formula & space group & system & functional & remark & result \\
\hline
Au3 Cu1 Sn4 & P2/m, #10 & +3% axial strain in the [001] direction & PET-OMat-S (machine-learned potential) & - & energy relative to the unstrained cell 2.983 meV/atom; uniaxial stress, positive in tension 1.348 GPa \\
La1 Y1 & P$\bar{6}$m2, #187 & +2.4% (0001) biaxial strain & DFT (LDA) & doubtful & energy relative to the unstrained cell 7.721 meV/atom \\